Simulation summary

According to r2SCAN+rVV10, LiF (I4/mmm) has a lowest optical phonon frequency at Γ (imaginary shown as negative) of 183.1 cm-1. According to PBEsol, B2NP (#160) has a lowest optical phonon frequency at Γ (imaginary shown as negative) of 190.9 cm-1. According to PBEsol, Na2CuSbS4 (#121) has a lowest optical phonon frequency at Γ (imaginary shown as negative) of 70.02 cm-1. At the PET-OMAD-S (machine-learned potential) level, KAsTe2 (#160) shows a lowest optical phonon frequency at Γ (imaginary shown as negative) of 56.11 cm-1. According to LDA, Ga5P4As (#119) has a lowest optical phonon frequency at Γ (imaginary shown as negative) of 70.06 cm-1. At the SevenNet-l3i5 (machine-learned potential) level, Mg2Co3Ga (#166) shows a lowest optical phonon frequency at Γ (imaginary shown as negative) of 99.49 cm-1. At the PBEsol level, NbWPd2 (#47) shows a lowest optical phonon frequency at Γ (imaginary shown as negative) of 101.2 cm-1, an electron-phonon coupling strength λ of 0.369 and an electron mean free path λ (300 K) of 8.289 nm. At the HSE06 level, Ba2Cu3 (#166) shows a lowest optical phonon frequency at Γ (imaginary shown as negative) of 57.86 cm-1.